Crystal	Space group	Case	Method	Result
SrCu2O3	Cmmm	bromine at the oxygen position (6-fold site), 1 of 18 replaced	DFT (PBEsol)	substitution energy 3.10 eV
Nb2PtSi2	P4/mbm	neutral Si vacancy, 30-atom cell, from the pure elements	DFT (PBEsol)	formation energy 2.00 eV
PtSeTe	P3m1	-	TM	DOS within ~0.4 eV of EF 0.359 states/eV per atom
La3YPt8	Cm	Cu substituting for Pt (site 1 of 4), 1 in 24	HSE06 hybrid DFT	substitution energy 1.27 eV